Simulation summary

With ωB97M-V//ωB97X-D3(BJ), we obtain for the unimolecular decomposition of the free TeHI cation to H + TeI⁺ (remark: not checked against measurements) a fragmentation energy at 0 K of 2.45 eV.